DFT results

compound & space group & system & method & remark & result \\
\hline
orthorhombic RhIrPt₂ & No. 25 & 193Ir Mössbauer effect & DFT (r2SCAN) & - & quadrupole splitting (Ir) 0.37 mm/s; field gradient Vzz (Ir) 2.40 ×10²¹ V/m²; field gradient's asymmetry (Ir) 0.07 \\
Nb4Ru5Ir & P-1 & - & DFT (r2SCAN) & - & field gradient Vzz (Ir) 9.10 ×10²¹ V/m²; field gradient's asymmetry (Ir) 0.52; quadrupole coupling size (Ir) 180 MHz; highest NQR line (Ir) 93.8 MHz \\
monoclinic Zn₂GeSiN₄ & No. 4 & - & DFT (r2SCAN) & - & largest Pockels coefficient 0.27 pm/V; largest n3r 3.20 pm/V; largest n3r over the permittivity along the field 0.34 pm/V \\
SnS on BiClTe & - & - & r2SCAN+rVV10 with HSE06 band edges & - & electron barrier from the lower sheet into the upper 1.548 eV \\
Ag₂SiS₃(10-1)/Si(111) & - & - & r2SCAN+rVV10 & - & work of separation 1.55 J/m²; interface dipole -0.03 eV \\
monoclinic VAuGa & No. 12 & - & DFT (r2SCAN) & - & field gradient Vzz (Au) -20.4 ×10²¹ V/m²; field gradient's asymmetry (Au) 0.41; quadrupole coupling size (Au) 270 MHz; highest NQR line (Au) 139 MHz \\
orthorhombic perovskite LaTmO₃ & - & interstitial oxygen & r2SCAN with HSE06 band edges & 4f levels left out & transition level above valence band (+2/+1) 0.09 eV \\
tetragonal ordered Mg₀.₅Zn₀.₅Pt & No. 139 & - & DFT (r2SCAN) & - & field gradient Vzz (Pt) 22.0 ×10²¹ V/m²; field gradient's asymmetry (Pt) 0.00 \\
tetragonal SrMnIrSi₂ & No. 119 & - & r2SCAN + spin-orbit coupling & - & magnetic anisotropy constant 2.65 MJ/m³; magnetic anisotropy energy 1.5 meV per magnetic atom; magnetic anisotropy field 19 T; magnetic hardness parameter 5.15; bound on the energy product 25 kJ/m³ \\
tetragonal CaMnPH & No. 129 & - & r2SCAN + spin-orbit coupling & - & orbital moments (spins along c, Mn) 0.008 μB; orbital moments (spins along a, Mn) 0.008 μB \\
SrSnF6 & Fm-3m & interstitial H, in the growth that favours it most & r2SCAN with HSE06 band edges & - & formation energy with Fermi level in mid gap 0.68 eV \\
zinc-blende BePo & - & - & DFT (r2SCAN) & - & powder d 4.30 pm/V; largest d with pump and harmonic polarised alike 5.88 pm/V; Miller ratio 0.011 pm/V \\
triclinic LiPtH₂F₈ & No. 2 & - & r2SCAN+rVV10 shifted to the HSE06 gap & - & refractive index at 589 nm 1.03 \\
monoclinic Li₃Al₂CrO₆ & No. 12 & - & r2SCAN + spin-orbit coupling & - & orbital moments (spins along [0.36 0 1], Cr) -0.022 μB \\
monoclinic La₂ZnGe & No. 11 & - & DFT (r2SCAN) & - & net magnetic moment 0.00 μB/atom \\
tetragonal La₅Zn₂Sn & No. 140 & - & DFT (r2SCAN) & - & highest mode slope 4.1 cm-1/GPa; highest mode Gruneisen parameter 1.30; least Gruneisen parameter of modes from 50 cm-1 -1.4; bulk modulus 42 GPa \\
WMo2Se4S2 & P3m1 & holes & r2SCAN + spin-orbit coupling & The undoped crystal's own electrons and holes change the coefficient by 10 μV/K or more up to 10¹⁹ per cm³ at 900 K, and the second set's often at heavier doping and lower temperature too. Those values hang on the gap, and on giving electrons and holes the same relaxation time. r2SCAN usually makes a gap too narrow. HSE06 gives these bands a gap of 1.13 eV & highest power factor over relaxation time (300 K) 6.7 ×10¹⁰ W/(m K² s); highest power factor over relaxation time (600 K) 19 ×10¹⁰ W/(m K² s); highest power factor over relaxation time (900 K) 34 ×10¹⁰ W/(m K² s) \\
orthorhombic Sr₄PtCu₃ & No. 25 & - & DFT (r2SCAN) & - & field gradient Vzz (Pt) 15.5 ×10²¹ V/m²; field gradient's asymmetry (Pt) 0.70 \\
orthorhombic Sc₃As₂ & No. 62 & - & DFT (r2SCAN) & - & Curie Weiss temperature 95 K \\
tetragonal Ir₂NbGa & No. 139 & - & DFT (r2SCAN) & - & field gradient Vzz (Ir) 0.51 ×10²¹ V/m²; field gradient's asymmetry (Ir) 0.00; quadrupole coupling size (Ir) 10.1 MHz; highest NQR line (Ir) 5.05 MHz \\
tetragonal CaRuIrSi₂ & No. 119 & 193Ir Mössbauer effect & DFT (r2SCAN) & - & quadrupole splitting (Ir) 2.98 mm/s; field gradient Vzz (Ir) 19.3 ×10²¹ V/m²; field gradient's asymmetry (Ir) 0.00 \\
hexagonal RbCr₃S₃ & No. 176 & - & r2SCAN + spin-orbit coupling & - & orbital moments (spins along c, Cr) -0.012 μB; orbital moments (spins along a, Cr) -0.010 μB \\
CdIn4P4S & R3m & - & HSE06 + spin-orbit coupling & - & undoped Seebeck coefficient with scattering by density of states (600 K) -1074 μV/K \\
R3m GeTe(11-20) on R-3c InF3(10-14) & - & - & r2SCAN+rVV10 & - & work of separation 0.65 J/m²; interface dipole -0.70 eV \\